When an As antisite on the Ga site neighboring a Ga antisite on the As site in cubic GaAs (charge +1, spin 1/2, about Cs symmetry, nucleus: As with 4 Ga at 2.45 to 2.46 Å, 8.0 Å from the atom with the most spin, mean of 2 alike) is calculated with r2SCAN on HSE06 geometries (remark: probably depends on the cell's size; sensitive to the k-mesh; rough, as it's sensitive to the k-mesh), the ⁷⁵As NQCC is -7.99 MHz.